We ran LAK on r2SCAN geometries on an In atom (bonded to 5 O at 2.05 to 2.24 Å) in non-crystalline In2O3 (quenched, defect-free, sample ID 1) (remark: such values missed their lab check, which had only other elements; a learned potential made the glass) and found that its ¹¹⁵In C_Q is -276 MHz.